formula; space group; system; method; result
Pd7 Pt1 W1; #44; -; EAM (force field); "transverse speed of sound in a polycrystal 1.804 km/s; elastic Debye temperature 245.6 K"
Ag1 As1 Li2 S4; #121; (100)-oriented surface, 8.3 Å film; r²SCAN+rVV10; ionization energy 5.88 eV
1T-niobium disulfide; -; Li dopant on a Nb site (LiNb), 1 in 9; BEEF-vdW; substitution energy 1.15 eV
MgLu2B6; P6/mmm; -; PET-MAD-S 1.6 (machine-learned potential); bulk modulus 140 GPa
Ga2 Ni4 Sr1; #140; (101)-oriented surface, 10.5 Å film; r²SCAN+rVV10; work function 3.46 eV
Pd13 Si2; #2; -; MACE-MPA-0 (machine-learned potential); "shear modulus (Hill average) 33.22 GPa; Young's modulus (Hill average) 92.85 GPa; Poisson's ratio (Hill average) 0.397; longitudinal speed of sound in a polycrystal 4.297 km/s; transverse speed of sound in a polycrystal 1.773 km/s; elastic Debye temperature 241.8 K"
O7 P1 V3; #160; (11-20)-oriented surface, 4.0 Å film; r2SCAN; ionization energy 4.13 eV
Br1 H1 In1; #12; (001)-oriented surface, 17.9 Å film; rev-vdW-DF2; calculated band gap 2.06 eV
Mo5 Nb2 Ta1; #139; Hf dopant on a Nb site (HfNb), 1 in 8; HSE06; density of states within about 0.4 eV of the Fermi level 0.503 states/eV per atom
Ca3 Ge2 In3 Ir1; #189; -; PET-OMAD-S (machine-learned potential); bulk modulus 64 GPa
Ag1 Sr1 Te3 V1; #11; -; r²SCAN+rVV10; net magnetic moment 0.34 μB/atom
Pd1 Sc1 Y1; #62; Au dopant on a Pd site (AuPd), 1 in 8; WC; density of states within about 0.4 eV of the Fermi level 1.077 states/eV per atom